Co₂Pt in Pnma, orthorhombic, neutral cobalt antisite on the platinum site, calculated in a cell of 24 atoms
functional: DFT (r2SCAN)
mean outward displacement of first-shell atoms from the defect site: -0.067 Å
maximum host-atom displacement Δr_max: 0.106 Å

Ga₇Al₃ in C2/m, monoclinic, (110) surface, 15.3 Å thin film
functional: DFT-PBEsol
D(E) averaged from about 0.2 eV below to about 0.2 eV above EF: 0.398 states/eV per atom

V2CuNi5 in Cmmm
functional: SevenNet-l3i5 (machine-learned potential)
θD^el: 407.8 K

MnCo₃Ga₄ in P4/mmm, tetragonal, (110) surface, 7.9 Å thin film
functional: hybrid DFT (HSE06)
computed E_gap: 0.00 eV